Calculations on TiGe2O6 (space group C222) with vdW-DF-cx yield an electron band mass of 1.71 m0. Calculations on trigonal lanthanum yttrium aluminum oxide (La₂YAl₃O₉) (space group P3̄m1) with DFT-PBE yield an electron band mass of 0.54 m0. With PBE+D3(BJ), we obtain for WMoTe4 (space group Cm) (remark: doubtful) an electron band mass of 0.45 m0. Calculations on a two-dimensional (2D) nanosheet of monoclinic In₃Ga₃Se₄Te₂ (space group Cm) (number of layers: 2) with revTPSS yield an electron band mass of 0.16 m0. With DFT-PBE, we obtain for monoclinic W₃S₅Se (space group Cm) (remark: doubtful) an electron band mass of 0.55 m0. Calculations on rhombohedral K₃SbSe₄ (potassium tetraselenoantimonate) (space group R3c) with DFT-PBEsol yield an electron band mass of 0.63 m0. Calculations on MgZnSe2 (space group P-4m2) with WC yield an electron band mass of 0.14 m0. Calculations on orthorhombic Pb₄HfZrSn₂O₁₂ (space group Amm2) with DFT-PBEsol yield an electron band mass of 0.43 m0.